DFT results

HSE06-D3(BJ)//r²SCAN+rVV10 gives the reaction SiHCl3(g) → SiCl3* + H* (dissociative adsorption) at the two atoms of one dimer (bare Si and bare Si) on otherwise chlorine-covered, 2×1-reconstructed (001) surface of silicon (slab area 2.36 nm² per cell) (remark: not checked against measurements) an E_ads before reaction (negative = bound) of -0.77 eV and a ΔE_rxn (separated reactants → product) of -2.37 eV. RPBE//r²SCAN+rVV10 gives the etch step (*O)3SiF + CHF3(g) → (*O)2SiF2 + *OCHF2 (CHF3 breaking the Si-O back bond) on low-cristobalite SiO2(101) surface with 4.9 F per 100 Å² (supercell cross-section 1.63 nm²) (remark: not checked against measurements) an E_ads of the reactant (negative if bound) of 0.13 eV, a reaction energy ΔEr (product relative to isolated reactants) of 1.58 eV and a reaction energy ΔE at the best site identified (product minus isolated reactants) of 1.36 eV. HSE06-D3(BJ)//r²SCAN+rVV10 gives the reaction Si-H* + AlMe3 → Si-AlMe2* + CH4 (ligand exchange on a hydrogen-ended surface) on dimerized Si0.5Ge0.5(100)-2×1 with one H adsorbed at each end of every dimer (periodic surface cell, 1.22 nm²) (remark: not checked against measurements; one random arrangement of the alloy) a reactant adsorption energy (negative if bound) of -0.64 eV, a reaction energy with both reactants and products at infinite separation of -0.87 eV, a reaction energy excluding product desorption (separated reactants to adsorbed products) of -1.09 eV and a ΔE_des of the gaseous product of 0.23 eV. HSE06-D3(BJ)//r²SCAN+rVV10 predicts that the reaction O-H* + Hf(OiPr)4 → O-Hf(OiPr)3* + iPrOH (first ligand exchange) on m-HfO2(-111) surface with mixed hydroxylation, 2.3 bridging and 2.3 terminal OH per nm² (periodic surface cell, 1.31 nm²) (remark: not checked against measurements) has a reactant adsorption energy (negative if bound) of -4.19 eV, a reaction energy with both reactants and products at infinite separation of -3.35 eV, a reaction energy excluding product desorption (separated reactants to adsorbed products) of -3.61 eV and a ΔE_des of the gaseous product of 0.26 eV.